{"compound": "non-crystalline In-Ga oxide of metal composition In:Ga = 1:2", "system": "Ga atom (with a share of the trapped electrons; neighbours O at 1.83, 1.92 and 1.98 Å; nearest metal Ga at 2.47 Å; 1.69 Å from the defect) at an O vacancy (charge 0; the missing O was bonded to 2 Ga; nearest metals Ga at 1.6 Å, Ga at 1.7 Å, Ga at 2.6 Å, In at 3.3 Å and In at 3.5 Å)", "method": "r2SCAN meta-GGA", "remark": "not checked against measurements; a learned potential made the glass; with the core hole its sign may differ", "initial-state chemical shift of the Ga 1s binding energy from its mean in the defect-free film [eV]": 0.26, "initial-state ΔBE(Ga 1s) vs. the same atom without the defect [eV]": 0.12}
{"compound": "a-In–Ga–Zn–O with cation ratio In:Ga:Zn = 1:4:1", "system": "Ga atom (bonded to 4 O; 3.45 Å from the defect) at an O vacancy holding one H (charge +1; as H on metal; the missing O was bonded to 1 In and 2 Ga; nearest metals Ga at 1.8 Å, Ga at 1.9 Å, In at 2.4 Å, Ga at 3.2 Å and Ga at 3.5 Å)", "method": "r2SCAN meta-GGA", "remark": "not checked against measurements; a learned potential made the glass; without the cell's charged background, about 0.2 eV higher per unit of positive charge; with the core hole its sign may differ", "initial-state chemical shift of the Ga 1s binding energy from its mean in the defect-free film [eV]": 0.25, "initial-state ΔBE(Ga 1s) vs. the same atom without the defect [eV]": 0.00}